First-principles data

tetragonal YTaGe(100) slab in P4/nmm, film thickness 4.0 Å by SevenNet-0 (machine-learned potential) -> surface energy γ 1.44 J/m2
IrNi in I41/amd, (001) surface, 5.6 Å film by MS-B86bl -> surface energy γ 3.17 J/m2
tetragonal CaRuIrSi2(100) slab in I-4m2, film thickness 6.2 Å by DFT-PBEsol -> surface energy γ 2.14 J/m2
tetragonal aluminum(110) slab in I4/mmm, film thickness 4.0 Å by optB86b-vdW (remark: doubtful: it includes the strain energy of another functional's geometry) -> surface energy γ 1.16 J/m2 [measured: Al (Fm-3m): mean surface energy 1.08 J/m² (polycrystal)]